First-principles data

formula & method & distance to the nearest Fe atom (at its lowest site) [Å] & height above the clean surface's outermost atom (at its lowest site) [Å] & Bader charge (at its lowest site) [e] & magnitude of its Hirshfeld spin moment (at its lowest site) [μB] \\
\hline
a single Fe adatom on Fe(110) & RPBE & 2.34 & 1.75 & 0.11 & 3.24 \\